| Compound | Symmetry | Case | Method | Remark | Result | observed |
|---|---|---|---|---|---|---|
| Ge$_5$Sb$_3$ | Pm$\bar{3}$m | - | AM05 | - | density of states within about 0.4 eV of the Fermi level 0.485 states/eV per atom; highest zone-centre vibration of the computed cell 160.3 cm⁻¹ | - |
| Pd$_2$AgGa | P4/mmm | - | r2SCAN+SOC | - | density of states within about 0.4 eV of the Fermi level 0.284 states/eV per atom | - |
| RbNbF$_3$ | Pm$\bar{3}$m | - | WC | doubtful: a missing or small moment may come from starting with too little spin, or none | density of states within about 0.4 eV of the Fermi level 0.973 states/eV per atom | - |
| ZrMoS$_4$ | Pmmn | uniaxially strained by +1.2% along [100] | LDA | - | density of states within about 0.4 eV of the Fermi level 0.608 states/eV per atom | - |
| Ba$_2$Cu | C2/m | - | PBEsol | - | density of states within about 0.4 eV of the Fermi level 0.930 states/eV per atom | - |
| W$_4$Nb$_7$Mo | I4/mmm | constrained to the Ta$_4$Nb$_7$Mo lattice | r2SCAN | - | density of states within about 0.4 eV of the Fermi level 0.882 states/eV per atom | - |
| MnRhSb | F$\bar{4}$3m | - | HSE06 | - | density of states within about 0.4 eV of the Fermi level 0.502 states/eV per atom; spin polarisation near the Fermi level -0.44 %; largest spin moment on one atom 4.319 μB | - |
| HfScAu$_8$Zn$_2$ | P$\bar{1}$ | - | optPBE-vdW | - | density of states within about 0.4 eV of the Fermi level 0.360 states/eV per atom | - |
| MgAgF4 | P21/c | - | HSE06 | - | density of states within about 0.4 eV of the Fermi level 0.220 states/eV per atom | - |
| Hf$_2$TaVS$_4$Se$_4$ | C2/m | - | optB88-vdW+SOC | - | density of states within about 0.4 eV of the Fermi level 0.404 states/eV per atom; largest spin moment on one atom 1.620 μB; largest orbital moment on one atom, in size 0.032 μB | - |
| BaRh$_6$Si$_4$ | P$\bar{6}$m2 | - | HSE06 | - | density of states within about 0.4 eV of the Fermi level 0.253 states/eV per atom | - |
| 1T-NbTe2 | P-3m1 | - | LDA | - | density of states within about 0.4 eV of the Fermi level 0.612 states/eV per atom | - |
| La2LuY3Bi6 | C2/m | - | r2SCAN+SOC | - | density of states within about 0.4 eV of the Fermi level 0.166 states/eV per atom; energy of mixing from LaYBi2 and LuYBi2 in the R-3m structure 11.38 meV/atom | - |
| B1 indium antimonide | - | - | PBEsol | - | density of states within about 0.4 eV of the Fermi level 0.577 states/eV per atom | - |
| ordered Mo$_{0.75}$W$_{0.25}$ | Pm$\bar{3}$n | - | PBEsol | - | density of states within about 0.4 eV of the Fermi level 0.629 states/eV per atom; highest zone-centre vibration of the computed cell 277.0 cm⁻¹ | - |
| SrCa3Rh4Sn4 | I4mm | - | r2SCAN+D3(BJ)-ATM | - | density of states within about 0.4 eV of the Fermi level 0.618 states/eV per atom; energy of mixing from SrRhSn and CaRhSn in the P4/nmm structure 5.218 meV/atom | - |
| SrMoO$_3$ (strontium molybdate(IV)) | C2/m | - | TPSS | - | density of states within about 0.4 eV of the Fermi level 0.380 states/eV per atom | - |
| ZrScRh$_{10}$ | C2/m | - | HSE06 | - | density of states within about 0.4 eV of the Fermi level 0.760 states/eV per atom | - |
| Nb4Rh4SbP3 | P-43m | - | SOGGA | - | density of states within about 0.4 eV of the Fermi level 0.860 states/eV per atom | - |
| HfTa$_2$V$_3$N$_6$ | P$\bar{6}$m2 | - | r2SCAN | - | density of states within about 0.4 eV of the Fermi level 0.338 states/eV per atom | - |
| CoGe2 | Cmce | - | mBEEF | - | density of states within about 0.4 eV of the Fermi level 0.407 states/eV per atom | - |
| TiRh | Cmmm | - | r2SCAN | - | density of states within about 0.4 eV of the Fermi level 0.886 states/eV per atom; Drude plasma energy (mean over directions) 4.802 eV; resistivity times mean free path, ρλ (mean over directions) 8.572 10⁻¹⁶ Ω m² | - |
| Ti2Ta2Mn | Fmmm | - | PBEsol | - | density of states within about 0.4 eV of the Fermi level 1.058 states/eV per atom; highest zone-centre vibration of the computed cell 309.1 cm⁻¹ | - |
| vanadium dioxide(R) | - | - | AM05 | - | density of states within about 0.4 eV of the Fermi level 0.583 states/eV per atom; spin polarisation near the Fermi level 69.51 %; largest spin moment on one atom 1.013 μB | - |
| IrRh$_2$Si$_2$ | C2/m | - | r2SCAN | - | density of states within about 0.4 eV of the Fermi level 0.232 states/eV per atom; highest zone-centre vibration of the computed cell 446.6 cm⁻¹; energy of mixing from Ir3Si2 and Rh3Si2 in the P-3m1 structure 8.949 meV/atom | - |
| In$_4$Al$_3$N$_2$Sb$_5$ | R3m | - | vdW-DF-cx | - | density of states within about 0.4 eV of the Fermi level 0.212 states/eV per atom | - |
| TaNb6VSe4 | I4mm | - | LDA | - | density of states within about 0.4 eV of the Fermi level 0.624 states/eV per atom | - |
| TiAl3 | Fmmm | - | PBEsol | - | density of states within about 0.4 eV of the Fermi level 0.461 states/eV per atom | - |
| PbGe$_5$SiC | Pmm2 | - | r2SCAN+SOC | - | density of states within about 0.4 eV of the Fermi level 0.096 states/eV per atom | - |
| ZnPdPtSi$_2$ | C2 | - | r2SCAN-L | - | density of states within about 0.4 eV of the Fermi level 0.305 states/eV per atom; energy of mixing from ZnPt2Si2 and ZnPd2Si2 in the C2/m structure -5.772 meV/atom | - |
| cubic iron(II,III) oxide | - | uniaxially strained by -3% along [001] | PBEsol | - | density of states within about 0.4 eV of the Fermi level 0.859 states/eV per atom; spin polarisation near the Fermi level -92.25 %; largest spin moment on one atom 3.161 μB | unstrained Fe3O4 (Fd-3m): ordered moment 3.82 μB (for Fe, A site, polarized neutron diffraction) |
| Ta$_3$NbMo$_3$Pt | Pmmm | - | r2SCAN | - | density of states within about 0.4 eV of the Fermi level 0.588 states/eV per atom; highest zone-centre vibration of the computed cell 257.9 cm⁻¹; energy of mixing from Nb4Mo3Pt and Ta4Mo3Pt in the Pmmm structure 2.392 meV/atom | - |